{"compound": "OH⁻-mediated Si–Si scission of Si(SiH3)(SnH3)(OH)-SiH3 (a cluster representing SiGeSn) in aqueous medium", "system": "3 additional explicit water molecules, 1 M etchant, associative mechanism", "method": "LC-ωPBE-D3(BJ)/SMD//B3LYP-D4", "remark": "this method missed its lab check; in ωB97M-V/SMD it lies below a neighboring minimum, so is no barrier from that side", "Gibbs energy of the second transition state relative to the separated reactants (Si-Si breaks, 25 °C) [kJ/mol]": 38.7}
{"compound": "bare GaAs(110)", "system": "band of the Hf-Cl stretch of Cl bonded to Hf (the higher in wavenumber of 2 such; one mode per cell) at the reacting site after the step HfCl4 → HfCl3* + Cl*, simulation cell of 1.4 nm²", "method": "DFT (PBEsol)", "remark": "the product may have lower forms", "harmonic wavenumber [cm-1]": 404}
{"compound": "rs-Al0.83Sc0.17N with 12.5 cation% Lu", "system": "stress-free, Al34Sc8Lu6N48 SQS supercell, one configuration", "method": "r²SCAN+rVV10", "effective coordination number of Al": 5.7, "mean bond length of Al [Å]": 2.065, "effective coordination number of Sc": 5.9, "mean bond length of Sc [Å]": 2.172, "effective coordination number of Lu": 5.9, "mean bond length of Lu [Å]": 2.225}
{"compound": "Na adsorbed on free-standing monolayer 1T-PtSe2", "method": "r²SCAN+rVV10", "most stable charge with Fermi level in mid gap [e]": 1}
{"compound": "homonuclear pair of neutral potassium atoms in isolation", "system": "spin-polarized (unrestricted), lowest state found", "method": "scalar-relativistic r²SCAN", "net number of unpaired spins (0.8 Å apart)": 4, "net number of unpaired spins (0.9 Å apart)": 4, "net number of unpaired spins (1.1 Å apart)": 2, "net number of unpaired spins (1.2 Å apart)": 0.00, "net number of unpaired spins (1.3 Å apart)": 0.00, "net number of unpaired spins (1.4 Å apart)": 0.00}
{"compound": "gas-phase dissociative electron attachment e⁻ + TiCp(OMe) → Ti(OMe) + Cp⁻", "method": "B2GP-PLYP-D3(BJ)//ωB97X-D3(BJ)", "remark": "not checked against measurements; a ground state's spin is unsure", "thermochemical threshold energy at 0 K [eV]": 2.90}
{"compound": "H-terminated Si(001)-(2×1) under +1.5% in-plane strain", "system": "reaction Ge2H6(g) + H* → GeH3* + GeH4(g) (exchange with a surface group; the molecule's Ge atom gives one of its own H atoms to the leaving group, and takes the surface's) at a surface Si atom, surface supercell of 2.44 nm²", "method": "r²SCAN+rVV10", "remark": "not checked against measurements", "adsorption energy before reaction (negative if bound) [eV]": -0.37, "reaction energy (from the separated reactants to the separated products) [eV]": -0.15, "reaction energy (from the separated reactants to the adsorbed products, before desorption) [eV]": -0.36, "desorption energy of the gaseous product [eV]": 0.21}
{"compound": "the gas-phase abstraction GeCl2 + CH3 → GeCl + CH3Cl", "method": "PBE0-D3(BJ)//ωB97X-D3(BJ)", "reaction enthalpy at 298 K [kJ/mol]": 54.9}
{"compound": "bare TiN(100) slab", "system": "recoil ejection of N from the surface, kick 25° from the outward normal at a random open azimuth to the N atom, which has 5 N-Ti bonds to the surface and is outermost, 0.71 nm² cell at 0 K, one trajectory after a recoil of 11.89 eV", "method": "r²SCAN molecular dynamics", "gain in potential energy (at 53.1 fs) [eV]": 8.66, "gain in potential energy (at 69.18 fs) [eV]": 9.04}
{"compound": "deposition reaction MoF6 + 3 H2 → Mo + 6 HF (solid Mo, all other species gaseous)", "method": "ωB97M-V with measured sublimation enthalpies", "remark": "this method missed its lab check", "reaction enthalpy at 298 K [eV]": -0.62}
{"compound": "O vacancy near the interface between monoclinic HfO2(001) and amorphous SiO2, HfO2 on top", "system": "2.5 Å into the monoclinic HfO2 from interface 1, total charge 0, reaction: among the atoms of the O vacancy + H2, a step that breaks Hf-H and forms Hf-H and Hf-H", "method": "r²SCAN+rVV10", "remark": "one path at one site in one model; the start was held apart, and is no minimum; not checked against measurements", "energy of the initial state relative to the neutral site alone and H2 in the gas [eV]": 0.10}
{"compound": "Dy2O3 (dysprosium oxide)", "space_group": "Ia-3, No. 206", "system": "interstitial Na, using elemental reference phases for the atomic chemical potentials", "method": "rev-vdW-DF2 with HSE06 band edges", "remark": "a lower state may be missing; the guest's 4f shell is frozen; not checked against measurements", "formation energy with Fermi level in mid gap [eV]": 0.66, "most stable charge with Fermi level in mid gap [e]": 1}